Calculated properties

Task: estimate the HSE result for Zr$_{3}$PtNiAgAl$_{3}$ (space group P$\bar{6}$2c).
Answer: density of states within about 0.4 eV of the Fermi energy 0.408 states/eV per atom

Task: estimate the HSE result for TiNbSi$_{4}$ (space group C2/m) (+3% biaxial strain in the (001) plane).
Answer: density of states within about 0.4 eV of the Fermi energy 0.341 states/eV per atom

Q: What does r2SCAN+D3(BJ) give for VTeS (space group P2/m) (spins alternating (010) planes)?
A: The density of states within about 0.4 eV of the Fermi energy is 0.585 states/eV per atom, the spin polarization P close to the Fermi level is 3.25 %, the max. atomic spin moment m$_{s}$ is 1.252 μ_B and the relative energy vs. FM start is 8.29 meV per V atom.

Task: estimate the SCAN+rVV10 result for Ba$_{7}$Y$_{3}$O$_{2}$ (space group Cmmm).
Answer: density of states within about 0.4 eV of the Fermi energy 1.429 states/eV per atom

Task: estimate the TM result for Ti$_{2}$Ta$_{2}$Se$_{7}$Te (space group Pm) (on the lattice of Hf2Ta2Se7Te).
Answer: density of states within about 0.4 eV of the Fermi energy 0.498 states/eV per atom

Q: What does r2SCAN+SOC give for Bi$_{2}$Ge$_{3}$S$_{3}$Te$_{3}$ (space group R3m)?
A: The density of states within about 0.4 eV of the Fermi energy is 0.253 states/eV per atom.

Q: What does r²SCAN give for FeNi$_{4}$PdSb (space group P4/mmm) (on the lattice of FePt4PdSb) (remark: doubtful)?
A: The density of states within about 0.4 eV of the Fermi energy is 0.706 states/eV per atom and the max. atomic spin moment m$_{s}$ is 3.435 μ_B.

Q: What does TM give for C$_{18}$H$_{12}$CuS$_{12}$ (space group P$\bar{1}$) (+1.5% biaxial strain in the (010) plane)?
A: The density of states within about 0.4 eV of the Fermi energy is 0.138 states/eV per atom.

Task: estimate the WC result for B$_{5}$Al$_{3}$PSb$_{7}$ (space group Pmm2) (-2.4% uniaxial strain along [100]).
Answer: density of states within about 0.4 eV of the Fermi energy 0.101 states/eV per atom

Task: estimate the v2-sregTM result for NbV$_{7}$B$_{8}$ (space group C2) (+3% biaxial strain in the (001) plane).
Answer: density of states within about 0.4 eV of the Fermi energy 0.388 states/eV per atom

Q: What does GGA-PBEsol give for WCr$_{2}$PtC (space group P4/mmm) (+0.5% biaxial strain in the (001) plane)?
A: The density of states within about 0.4 eV of the Fermi energy is 0.919 states/eV per atom, the max. atomic spin moment m$_{s}$ is 0.754 μ_B, the total energy per atom referenced to zero strain is 1.194 meV atom⁻¹ and the mean in-plane normal stress in the tension-positive convention is 3.051 GPa.

Q: What does r2SCAN+rVV10 give for Ge$_{5}$Se$_{6}$ (space group R$\bar{3}$m) (on the lattice of Ge5Te6)?
A: The density of states within about 0.4 eV of the Fermi energy is 0.417 states/eV per atom.